First-principles data

Calculations on gaseous AlC4Cl2H10N, the monomer of Al2(NHtBu)2Cl4 (from the crystal with space group P21/c, 2 formula units per primitive cell, hypothetical packing copied from the Ga analogue) with rev-vdW-DF2 yield a dipole moment of 2.85 D and a lowest harmonic wavenumber of 20 cm-1.